Simulation summary

| Crystal | Space group | Theory | Result |
|---|---|---|---|
| silver scandium fluoride Ag4ScF7 | C2/m | r²SCAN | effective mass of holes in the b direction 3.3 m_e; hole effective mass at 2 degrees from the crystallographic c direction 8.2 m_e; hole effective mass m_h* at 2° from the (100) normal 47 m_e |
| calcium magnesium tin chloride CaMgSnCl6 | P-31c | r2SCAN+rVV10 | in-plane (ab) hole effective mass 0.97 m_e; c-axis hole effective mass 0.70 m_e |
| iron chromium titanium oxide FeCr2TiO6 | P1 | r2SCAN+U | m_h* (17° from b*) 13 m_e; hole effective mass m_h* at 10° from the (100) normal 22 m_e |
| cesium rubidium zirconium fluoride CsRbZrF6 | P-31c | r²SCAN | in-plane (ab) hole effective mass 22 m_e; c-axis hole effective mass 22 m_e |
| C6H10NNaO9S | P-1 | r2SCAN+rVV10 | hole effective mass along the a axis 6.1 m_e; m_h* (5° from b*) 34 m_e |
| PbSiH2F8 | C2/m | r2SCAN+rVV10 | c-axis hole effective mass 0.48 m_e; effective mass of holes in the b direction 4.1 m_e |
| gold gallium sulfide AuGaS2 | I-42d | r²SCAN | in-plane (ab) hole effective mass 1.0 m_e; c-axis hole effective mass 0.32 m_e |
| SrMnSi2O6 | C2/c | r2SCAN+U | hole effective mass along the a axis 4.7 m_e; effective mass of holes in the b direction 5.9 m_e |
| C10H14N2NiO6 | P2_1 | r2SCAN+rVV10 | hole effective mass at 3 degrees from the direction perpendicular to the ab plane 5.1 m_e; effective mass of holes in the b direction 18 m_e; hole effective mass at 3 degrees from the crystallographic a direction 29 m_e |
| yttrium neptunium bromide YNpBr6 | C2 | r2SCAN+rVV10 | effective mass of holes in a direction inclined at 8° to [101] 9.2 m_e; effective mass of holes in the b direction 32 m_e |
| BiThNTe2 | P4/nmm | r2SCAN+rVV10 | in-plane (ab) hole effective mass 0.55 m_e; c-axis hole effective mass 9.6 m_e |
| SrSiF | R-3m | r²SCAN | in-plane (ab) hole effective mass 2.7 m_e; c-axis hole effective mass 1.1 m_e |
| C14H16N8O4Pt | P-1 | r2SCAN+rVV10 | effective mass of holes in a direction inclined at 11° to [1−1−1] 41 m_e |
| Na2LiMgH5 | Cmc21 | r²SCAN | hole effective mass along the a axis 1.1 m_e; c-axis hole effective mass 1.3 m_e; effective mass of holes in the b direction 5.5 m_e |
| Mg3TeO6 | P2_1/c | r²SCAN | effective mass of holes in the b direction 4.1 m_e; hole effective mass m_h* at 22° from the (100) normal 5.4 m_e; effective mass of holes in a direction inclined at 3° to [10−1] 11 m_e |
| K4CrO4(NO3)2 | P21/c | r²SCAN | effective mass of holes in the b direction 7.1 m_e; c-axis hole effective mass 8.9 m_e |
| Cu3V2F12·12H2O | P-1 | r2SCAN+U | effective mass of holes in the b direction 4.9 m_e |
| MgInIO6 | P-31c | r²SCAN | in-plane (ab) hole effective mass 14 m_e; c-axis hole effective mass 3.4 m_e |
| titanium vanadium oxide TiVO3 | P1 | r2SCAN+U | effective mass of holes in a direction inclined at 10° to [11−1] 9.1 m_e; effective mass of holes in a direction inclined at 10° to [111] 13 m_e; effective mass of holes in a direction inclined at 5° to [1−10] 34 m_e |
| Rb2AgF6 | C2/m | r²SCAN | effective mass of holes in the b direction 18 m_e |
| CoAu3(NH3)6(CN)6·2H2O | P-1 | r2SCAN+rVV10 | effective mass of holes in a direction inclined at 10° to [110] 2.0 m_e; effective mass of holes in a direction inclined at 5° to [1−10] 3.5 m_e |
| barium strontium titanium oxide BaSrTi2O6 | I4mm | r²SCAN | in-plane (ab) hole effective mass 1.0 m_e; c-axis hole effective mass 40 m_e |
| Rb2Zn(CO3)2 | C2/m | r²SCAN | effective mass of holes in the b direction 0.79 m_e; hole effective mass along the a axis 8.7 m_e |
| RbH2PO3Se | Cm | r²SCAN | hole effective mass at 7 degrees from the crystallographic a direction 3.2 m_e; effective mass of holes in the b direction 3.7 m_e; hole effective mass at 7 degrees from the direction perpendicular to the ab plane 14 m_e |
| rubidium erbium protactinium sulfide Rb2Er2PaS6 | C2/m | r2SCAN+rVV10 | hole effective mass at 2 degrees from the crystallographic a direction 34 m_e |
| rubidium silver strontium chloride Rb2AgSrCl5 | Cmc2_1 | r2SCAN+rVV10 | hole effective mass along the a axis 1.3 m_e; c-axis hole effective mass 3.6 m_e |
| thallium copper mercury sulfide TlCuHgS2 | P2/c | r2SCAN+rVV10 | effective mass of holes in a direction inclined at 14° to [10−1] 0.67 m_e; effective mass of holes in the b direction 0.83 m_e; effective mass of holes in a direction inclined at 10° to [101] 1.5 m_e |
| Rb2CuBr5 | I4mm | r2SCAN+rVV10 | in-plane (ab) hole effective mass 1.5 m_e; c-axis hole effective mass 2.1 m_e |
| rubidium sodium zinc fluoride Rb2NaZn2F7 | I4/mmm | r²SCAN | in-plane (ab) hole effective mass 1.7 m_e |
| ScTaV2O6 | R3 | r2SCAN+U | in-plane (ab) hole effective mass 8.8 m_e; c-axis hole effective mass 3.0 m_e |
| BaBiBSe4 | C2/m | r2SCAN+rVV10 | effective mass of holes in the b direction 0.37 m_e; effective mass of holes in a direction inclined at 6° to [10−1] 0.65 m_e; hole effective mass at 30 degrees from the direction perpendicular to the ab plane 4.5 m_e |
| KAgO | I4/mmm | r²SCAN | in-plane (ab) hole effective mass 14 m_e; c-axis hole effective mass 1.9 m_e |